Calculated properties

MACE-MPA-0 (machine-learned potential) run on AsLi2NPb in P4/mmm, under biaxial strain of -1% in the (001) plane finished: strain energy = 1.640 meV per atom, mean in-plane stress (negative in compression) = -1.649 GPa
PBEsol run on ScCu2AlO4 (scandium copper aluminum oxide) in P-3m1 finished: Voigt–Reuss–Hill shear modulus = 56.46 GPa, aggregate Young's modulus Y (VRH) = 151.5 GPa, elastic stiffness c11 = 230.8 GPa, elastic stiffness c12 = 79.23 GPa, elastic stiffness c13 = 108.1 GPa
mBJ run on tetragonal BaO3Ti in P4mm (remark: doubtful) finished: mh* (harmonic average over directions) = 1.387 m0
MACE-MPA-0 (machine-learned potential) run on rutile IrO2 finished: elastic stiffness c44 = 99.92 GPa, isotropic Poisson ratio (VRH) = 0.356
PBEsol run on Ga4Al3N4P3 in Cm finished: heat of formation = -0.6 eV atom⁻¹
PBEsol run on Pb3HfNb2O9 (lead hafnium niobium oxide) in Cmmm, at 6 GPa finished: lattice constant a = 5.743 angstrom, lattice parameter b = 16.95 angstrom, length of lattice vector c = 4.021 angstrom, calculated density = 9.587 g/cm^3, mean nearest-neighbour (NN) spacing = 2.162 angstrom, avg. NN distance at the Nb site (6 neighbors) = 2.000 angstrom
HSE06 run on CoCl2 (cobalt chloride), two-dimensional structure finished: VBM depth below vacuum = 8.2 eV
PBE+D3(BJ) run on CeCuZn in Imm2 (remark: doubtful: it includes the strain energy of another functional's geometry) finished: heat of formation = -0.2 eV atom⁻¹